First-principles data

Q: What does DFT-r2SCAN give for ThRh3B (Pm-3m)?
A: The phonon-limited resistivity at 300 K is 11.9 μΩ cm.

Q: What does DFT-r2SCAN give for rhombohedral Li<sub>5</sub>Nb<sub>5</sub>W<sub>3</sub>O<sub>24</sub> (R3, rhombohedral)?
A: The density is 5.67 g/cm³, the energy above competing phases is 12 meV/atom and the cohesive energy is 6.21 eV/atom.

Q: What does G0W0 from r2SCAN (with r2SCAN's spin-orbit coupling added) give for orthorhombic Cs<sub>2</sub>O<sub>2</sub> (Immm, orthorhombic)?
A: The calculated least direct gap by G0W0 with spin-orbit coupling is 4.00 eV and the calculated excess of the least direct gap over the band gap by G0W0 with spin-orbit coupling is 0.05 eV.

Task: estimate the DFT-r2SCAN result for hexagonal SrSn<sub>5</sub> (P6/mmm, hexagonal).
Answer: formation energy -0.20 eV/atom

Task: estimate the DFT-HSE06 result for monoclinic AcBiO<sub>2</sub>Se (Cm, monoclinic).
Answer: calculated least direct gap 2.47 eV

Q: What does GW (G0W0 from r2SCAN) give for γ-Be<sub>2</sub>(BO<sub>3</sub>)F?
A: The calculated band gap is 10.10 eV.

Q: What does r2SCAN+rVV10 give for monoclinic Li<sub>3</sub>Cu<sub>4</sub>Se<sub>4</sub> (C2/m, monoclinic)?
A: The least plasma energy over polarisations is 0.79 eV, the share of sunlight that a flat surface absorbs is 69 %, the plasmonic quality −ε1/ε2 at 633 nm is 0.00 and the reflectance at 633 nm is 24 %.

Task: estimate the DFT-r2SCAN result for cubic LiInBi (F-43m, cubic).
Answer: calculated band gap 0.00 eV

Q: What does a calculation of effective masses (r2SCAN on HSE06's structure, without spin-orbit coupling) give for LiSi(CN2)N (P3m1) (remark: or more)?
A: The hole mass in the heaviest direction is 50 mₑ.

Q: What does DFT-r2SCAN give for monoclinic SrAcAlO<sub>4</sub> (C2/m, monoclinic)?
A: The calculated band gap is 3.87 eV.

Q: What does r2SCAN+rVV10 give for Mo2Si3 (I4/mmm)?
A: The volume is 13.5 Å³/atom.

Task: estimate the DFT-r2SCAN result for orthorhombic ZnGa<sub>3</sub>TiN<sub>5</sub> (C222<sub>1</sub>, orthorhombic).
Answer: volume 11.6 Å³/atom

Task: estimate the DFT-r2SCAN result for triclinic RbAg(IO<sub>3</sub>)<sub>4</sub> (P1, triclinic).
Answer: density 4.82 g/cm³, energy above competing phases 22 meV/atom and cohesive energy 2.81 eV/atom

Q: What does DFT-HSE06 give for orthorhombic K<sub>3</sub>NbSe<sub>4</sub> (Pnma, orthorhombic)?
A: The calculated band gap is 2.66 eV.

Q: What does G0W0 with spin-orbit coupling give for TlSeH (P21/m)?
A: The calculated band gap is 1.70 eV.

Q: What does DFT-PBEsol give for monoclinic LaAcC<sub>4</sub> (C2/m, monoclinic)?
A: The rise of pressure for each kelvin at fixed volume and 300 K by PBEsol is 2.69 MPa/K.

Q: What does r2SCAN+rVV10 give for orthorhombic CsIO<sub>3</sub> (Pmn2<sub>1</sub>, orthorhombic)?
A: The mean electron effective mass is 0.63 m_e.

Q: What does r2SCAN, of the electrons alone, at long wavelengths give for NaSc(SO4)2 (C2/m)?
A: The birefringence is 0.063 and the refractive index is 1.631.
Experimentally, NaSc(SO4)2 (β) has a refractive index of 1.569 (single crystal, at 589 nm, greatest principal value).

Task: estimate the DFT-r2SCAN result for half-Heusler LiMgP.
Answer: static dielectric constant 10.7

Task: estimate the PBEsol, Reuss's bound at 300 K result for cubic NiGa (P2<sub>1</sub>3, cubic).
Answer: Reuss bulk modulus at 300 K by PBEsol 156.7 GPa

Task: estimate the r2SCAN, of the electrons alone, at long wavelengths result for monoclinic Na<sub>2</sub>MgSiS<sub>4</sub> (C2, monoclinic).
Answer: refractive index 1.931 and birefringence 0.025

Q: What does DFT-PBEsol give for monoclinic NdTaO<sub>4</sub> (P2<sub>1</sub>/c, monoclinic) (remark: 4f moments left out)?
A: The net magnetic moment is 0.00 μB/atom.

Task: estimate the r2SCAN+rVV10 result for rhombohedral YSnPSe (R3m, rhombohedral).
Answer: volume 25.3 Å³/atom

Task: estimate the DFT-PBEsol result for tetragonal La<sub>2</sub>Cu<sub>2</sub>In (P4/mbm, tetragonal).
Answer: coherence length without defects 224 nm, product of λ and the phonons' mean square energy 66 meV², spread of the superconducting gap over the Fermi surface 27 %, London penetration depth without defects 74 nm and logarithmic mean energy of the phonons that couple 8.3 meV

Q: What does r2SCAN+rVV10 give for RbNaZnTe2 (C2/m)?
A: The net magnetic moment is 0.00 μB/atom.

Task: estimate the DFT-r2SCAN result for monoclinic PtI<sub>2</sub> (C2/m, monoclinic) (temperature: 300, carriers: electrons, doping: 19).
Answer: electrons' deformation potential 1.0 eV and electronic permittivity, as AMSET was given it 6.4

Q: What does r2SCAN, from the optical spectrum give for hexagonal ThAl<sub>2</sub> (P6<sub>3</sub>/mmc, hexagonal)?
A: The plasma energy of the free electrons is 3.18 eV.

Q: What does r2SCAN+rVV10 give for anti-CdI2-type Ti<sub>2</sub>O (P-3m1, trigonal)?
A: The asymmetry η of the gradient at Ti is 0.00 and the quadrupole coupling of ⁴⁹Ti is 3.76 MHz.

Q: What does r2SCAN, for the best-conducting or the mean polarisation give for orthorhombic Sr<sub>2</sub>Pt (Pnma, orthorhombic) (wavelength: 633, thickness: 10)?
A: The energy of the lowest plasmon for the best-conducting or the mean polarisation is 2.79 eV.

Task: estimate the Boltzmann equation in PET-MAD, on a structure that the potential relaxed and DFT didn't result for rhombohedral Pb<sub>2</sub>Pt<sub>3</sub>O<sub>8</sub> (R-3m, rhombohedral) (temperature: 300).
Answer: share of the lattice thermal conductivity that is tunnelling between modes at 300 K by the Boltzmann equation in a learned potential 4 %, share of the heat-carrying phonons' scattering that is by four-phonon collisions at 300 K by the Boltzmann equation in a learned potential 4 % and free path beyond which half of the heat is carried at 300 K by the Boltzmann equation in a learned potential 20.4 nm

Q: What does DFT-HSE06 give for orthorhombic GaSbO<sub>4</sub> (Cmmm, orthorhombic)?
A: The calculated least direct gap is 3.12 eV.

Q: What does DFT-r2SCAN give for rhombohedral LuCuO<sub>2</sub> (R-3m, rhombohedral) (remark: without LO-TO splitting)?
A: The highest zone-center phonon frequency is 691 cm-1.